Calculated properties

crystal & symmetry & case & theory & remark & result \\
\hline
GaAlSb$_{2}$ & P$\bar{4}$m2 & Be-for-Al substitution, ordered alloy, under the most favorable growth conditions for the defect, Δμ_Be = 0 eV and Δμ_Al = -0.48 eV relative to the elemental phases & r2SCAN+rVV10 with HSE06 band edges & not checked against measurements & E$_{form}$ at the VBM (q = -1) 0.67 eV; E$_{form}$ (E$_{F}$ at midgap) 0.12 eV \\
zinc-blende ZnS & - & As-for-Zn substitution & r2SCAN & - & μ_As in the PAW sphere at defect charge state q = 0 0.35 μ_B \\
bare C54-phase TiSi$_{2}$(001) & - & N atom (in C8H24N4Ta; bonded to 2 C and Ta, and to Ti of the surface; one of 2 alike) of reacted Ta(NMe2)5 (split into C8H24N4Ta (on Si and Ti) and C2H6N (on Ti)), adsorbed at an areal density of 0.64/nm² & RPBE ΔSCF on r2SCAN+rVV10 geometries & not checked against measurements; the thin slab distorts; the surface is metastable, as it has a lower form; other products may be lower & core-level N 1s binding-energy shift (relative to N bonded to 2 C and Ta in gaseous Ta(NMe2)5, a mean over 5 such atoms, after adding the adsorbate-free surface's work function) -0.91 eV \\
α-cristobalite SiO$_{2}$(101) surface with 4.9 single silanol groups per nm² & - & band of the Si-O stretch of O bonded to Ge and Si (mixed with the bend of OH bonded to Ge; Ge-O stretch of O bonded to Ge and Si; 2 modes per cell) at the reacting site before the step Ge-O-H* + Hf(NMe2)4 → Ge-O-Hf(NMe2)3* + HNMe2 (earlier: GeCl4 binds at O-H and loses Cl as HCl, then H2O replaces the grafted group's Cl with OH, releasing HCl (three times)), slab model with a cell area of 1.6 nm² & rev-vdW-DF2 & such values missed their lab check in r2SCAN+rVV10 & intensity-weighted average harmonic wavenumber 1096 cm⁻¹ \\
the gas-phase dissociative ionization e⁻ + ScH(OiPr)2 → ScH(OiPr)⁺ + OiPr + 2 e⁻ & - & - & PBE0-D3(BJ)//ωB97X-D3(BJ) & not checked against measurements & minimum energy thermochemically required for the reaction at 0 K 10.88 eV \\
monoclinic HfO$_{2}$ & - & complex of a N-for-O substitution and an In-for-Hf substitution, ground-state structure at each charge state q & r2SCAN & not checked against measurements & lowest principal value of the elastic dipole tensor for q = +4, E$_{F}$ = E$_{VBM}$ (positive = expansive) 9.0 eV; median eigenvalue of P$_{ij}$ for q = +4 and E$_{F}$ = E$_{v}$ (positive = lattice expansion) 21.1 eV; maximum eigenvalue of the elastic dipole tensor P$_{ij}$ for q = +4 and E$_{F}$ = E$_{VBM}$ (positive = expansive) 21.7 eV \\
[Ce(C$_{2}$H$_{4}$NO$_{2}$)$_{2}$(OH)(H$_{2}$O)$_{3}$](aq) & - & dodecahedral, doublet, ligand bound by 2 amine N and 2 carboxyl O; ligand, in any protonation state: glycinate & B3LYP-D4/C-PCM with no outer waters & - & largest harmonic vibrational wave number ν̃ 3842 cm⁻¹ \\
an O vacancy with added H near the interface of orthorhombic Hf0.5Zr0.5O2(100) on amorphous Al2O3 & - & 0.0 Å into the amorphous Al2O3 from interface 1 & HSE06 & one site in one model & net spin moment of the cell at charge -1 0.00 μ_B; shortest bond length of the H atom, to Al, charge state -1 1.792 Å; partial charge of the hydrogen atom from intrinsic atomic orbitals, charge state -1 -0.23 e \\
gas-phase ion-pair formation e⁻ + Ti(vinyl)4 → Ti(vinyl)3⁺ + C2H3⁻ + e⁻ & - & - & CCSD(T)//ωB97X-D3(BJ) & not checked against measurements & minimum energy thermochemically required for the reaction at 0 K 8.18 eV \\
N$_{2}$O* dissociation into N$_{2}$* + O* on the Ru(0001) surface at an acac coverage of 2.5 nm⁻² & - & 1.59 nm² cell, acac: acetylacetonate & r2SCAN+rVV10//rev-vdW-DF2 & not checked against measurements & reaction energy relative to isolated adsorbed species, without coadsorbate interactions -2.57 eV \\
cyclo[CH2CH2CH2CH2CHCH] adsorbed on Ir(100) & - & - & detailed balance with unit sticking on rev-vdW-DF2 & this method missed its lab check on binding energies & log10 of the thermal desorption rate constant k$_{des}$ in s⁻¹ at 200 °C -1.5; log10 of the thermal desorption rate constant k$_{des}$ in s⁻¹ at 300 °C 1.8; log10 of the thermal desorption rate constant k$_{des}$ in s⁻¹ at 400 °C 4.1 \\
O vacancy near the SiO$_{2}$/Si$_{0.5}$Ge$_{0.5}$(001) interface, Si$_{0.5}$Ge$_{0.5}$ coherently strained to Si & - & 5.7 Å into the amorphous SiO2 from interface 1, total charge 0, reaction: Si-Si + H2 → Si-H + H-Si & r2SCAN & one path at one site in one model; not checked against measurements & reverse energy barrier 3.40 eV \\
cubic Y$_{2}$O$_{3}$ & Ia$\bar{3}$ & complex of an Y vacancy and an O vacancy, charge -2, spin 1/2, on the Y site with 6 O at a mean 2.28 Å, about C1 symmetry, nucleus: O with 4 Y at 2.28 to 2.30 Å, 4.58 Å from the atom with the most spin & PBEsol on HSE06 geometries & - & ¹⁷O A$_{iso}$ -10.8 MHz; anisotropic ¹⁷O hyperfine coupling constant b (A∥ = a + 2b) -1.31 MHz; ¹⁷O quadrupole coupling constant -1.05 MHz; Voronoi atomic spin population ρ 0.036 electrons \\
C & Fd-3m & Be on C's site, charge +1, spin 3/2, about Td symmetry, nucleus: C with 4 C at 1.51 to 1.55 Å, 2.53 Å from the atom with the most spin, mean of 12 alike & PBEsol on HSE06 geometries & - & ¹³C Fermi contact term a -1.10 MHz; axial component b of the carbon-13 hyperfine tensor (A∥ = a + 2b) 1.05 MHz; Voronoi atomic spin population ρ 0.028 electrons \\
clean monoclinic ZrO$_{2}$($\bar{1}$11) surface & - & band of the C-H stretch of CH3 bonded to N (the lower in wavenumber of 2 such; one mode per cell) at the reacting site after the step SiMe3(NMe2) → SiMe3* + NMe2*, slab model with a cell area of 1.3 nm² & PBEsol & such values missed their lab check in r2SCAN+rVV10; the product may have lower forms & harm. freq. 2655 cm⁻¹ \\
rutile GeO2 & P42/mnm & Si on Ge's site next to a vacancy of Ge, charge -3, spin 1/2, about C1 symmetry, nucleus: Si with 6 O at 1.76 to 1.81 Å, part of the defect, 1.8 Å from the atom with the most spin & r2SCAN on HSE06 geometries & the isotropic part lacks core polarization & isotropic hyperfine constant a(²⁹Si) 23.6 MHz; silicon-29 dipolar hyperfine coupling constant (A∥ − A$_{iso}$)/2 -0.59 MHz \\
diffusion of the pair of substitutional Ta and a vacancy on Al sites along the Σ5 (310)[001] symmetric tilt grain boundary in CsCl-type IrAl & - & - & RPBE & not checked against measurements & migration barrier along [001] 2.77 eV; migration barrier along [1$\bar{3}$0] 4.81 eV; lowest-direction migration energy relative to bulk -1.14 eV; migration barrier in the easiest direction minus the bulk's, plus the segregation energy -2.17 eV \\
gaseous TiCp2Me2 & - & name: bis(cyclopentadienyl)dimethyltitanium & binary-encounter-Bethe (BEB) theory on G0W0 levels//ωB97X-D3(BJ) & not checked against measurements & rate coefficient for ionization by electron impact (Maxwell–Boltzmann distribution, k_BT_e = 2 eV) 1.6e-15 m³/s; rate coefficient for ionization by electron impact (Maxwell–Boltzmann distribution, k_BT_e = 3 eV) 1e-14 m³/s; rate coefficient for ionization by electron impact (Maxwell–Boltzmann distribution, k_BT_e = 5 eV) 5.8e-14 m³/s; rate coefficient for ionization by electron impact (Maxwell–Boltzmann distribution, k_BT_e = 10 eV) 2.7e-13 m³/s \\
ZnO & - & Ni-for-Zn substitution, total magnetization (μB): 3 for q = +1, 2 for q = 0 & HSE06 & - & configuration coordinate displacement ΔQ for the +1/0 transition 1.55 amu^½ Å; maximum atomic displacement between charge states +1 and 0 0.18 Å \\
hydroxylated hexagonal La$_{2}$O$_{3}$(0001) (10.0 OH/nm²) & - & surface O atom (bonded to O and 3 La; 2.6 Å below the adsorbate-free surface's top heavy atom) beside reacted Cl2 (split into 2 × Cl (on La)), adsorbed at an areal density of 0.83/nm² & PBEsol ΔSCF on r2SCAN+rVV10 geometries & its lab check passed, but had no case like this; one of several forms of this termination; the surface is metastable, as it has a lower form; the substrate's O line converged slowly; other products may be lower; a little less sure, as it converged slowly & O 1s binding energy shift relative to the substrate peak 2.71 eV \\
Hf(CH$_{3}$O)$_{3}$F + CH$_{3}$OH → Hf(CH$_{3}$O)$_{4}$ + HF (gas-phase protonolysis) & - & - & ωB97X-D3(BJ) & - & ΔS‡ (298 K, 1 bar, singlet path, vs. separated reactants) -155.3 J/(mol K); zero-point energy correction to the activation enthalpy from separated reactants (singlet pathway) -2.9 kJ mol⁻¹ \\
reactant complex of the gas-phase ligand exchange Cu(dmap)2 + BCl3 → Cu(dmap)Cl + BCl2OCH(CH2N(CH3)2)(CH3) & - & doublet; dmap: 1-dimethylamino-2-propoxide & PW6B95-D3(BJ)//ωB97X-D3(BJ) & not checked against measurements & enthalpy at 298 K with respect to the infinitely separated reactants -174.5 kJ mol⁻¹ \\
clean Au(111) & - & ordered monolayer of the amine C8H19N (R-NH2 → RNH2*, R = octyl), 5.49 molecules per square nanometre, with 2 in the computational cell & rev-vdW-DF2 & not checked against measurements; without the herringbone reconstruction & work function of the surface without the monolayer 5.48 eV \\
initially bare Rh(111), after adsorbing 12.1 Br per nm² & - & removal of one surface atom as RhBr2(g), 0.75 nm² cell & RPBE//r2SCAN+rVV10 & not checked against measurements; a rebuilt layer, which a real surface needn't reach; an upper bound; r2SCAN+rVV10's magnetism here may be an artefact & energy of removal at the most favourable site found, using surface ligands where any are needed 1.86 eV \\
4H-SiC & - & S-for-Si substitution, 4H polytype, charge -1, spin 1/2, on the quasi-cubic site of Si, about Cs symmetry, nucleus: Si with 4 C at 1.88 to 1.89 Å, 1.88 Å from the atom with the most spin, mean of 2 alike & DD-PBE0 on HSE06 geometries & - & Voronoi atomic spin population ρ 0.017 electrons \\
TiSi & Pnma & Cr diffusing by the vacancy mechanism, substituting for Ti, with an Ti vacancy partner, cell setting b < c < a & optB86b-vdW on r2SCAN geometries & the same calculation in r2SCAN missed its lab check & activation energy for diffusion with a frozen-in vacancy concentration 2.84 eV \\
Ru at the coincidence interface of Ir(111) with Ta-terminated WC-type TaN(0001) & - & one solute atom per 1.02 nm², matched at 16:13 surface cells, rotated by 13.9°, TaN strained by 2.7% and 2.7% & PBEsol & not checked against measurements; an idealized interface, with no sites tried inside the TaN & lowest segregation energy, referenced to a substitutional site in bulk Ir (negative values favour segregation) 0.04 eV \\
bare Ta(110) & - & N atom (bonded to 2 C and Hf) of intact adsorbed HfCp(NMe2)3, coverage 0.81 per nm² & r2SCAN on r2SCAN+rVV10 geometries & partly dissociated, with a bond stretched by over 18%; the hole is probably overscreened in this small cell; a charge-transfer final state, so the main line may lie higher & Q$_{Bader}$ of N (final state, incl. core-hole charge) -1.19 e; Bader electron gain ΔN of the adsorbate in response to core ionization (overestimates the transferred charge) 0.82 \\
bare W(110) & - & ordered monolayer of the carboxylic acid C12H25NO2 (R-COOH → RCOO* + ½ H2, R = 11-aminoundecyl), 4.04 molecules per nm², 2 per cell & r2SCAN+rVV10 on rev-vdW-DF2 geometries & this kind of calculation missed its lab check; such changes were mostly too negative; a carboxylate has bent over, and binds through its carbon too & work function change upon coating -2.35 eV \\
inward transport of atomic hydrogen at the Al$_{3}$Ta (110) facet terminated by aluminum & - & 1.4 H/nm², most stable site at depth ≤ 2.15 Å → most stable site at 2.15–5 Å depth & r2SCAN+rVV10 on rescaled rev-vdW-DF2 geometries & not checked against measurements; a lower minimum on the outer side makes the barrier from there higher; not the effective barrier, as the route passes a lower minimum that would trap the atom & energy of the saddle point relative to the starting site, without zero-point energy 0.38 eV \\
the gas-phase ion-pair formation e⁻ + Ru(CO)2(tBu-dad) → Ru(CO)2⁺ + tBu-dad⁻ + e⁻ & - & tBu-dad: 1,4-di-tert-butyl-1,4-diazabutadiene & PBE0-D3(BJ)//ωB97X-D3(BJ) & not checked against measurements; a ground state's spin is unsure & minimum energy thermochemically required for the reaction at 0 K 10.12 eV \\
gaseous Mo(CH3)2F4 & - & - & ωB97X-D3(BJ) & - & dipole moment 1.78 D \\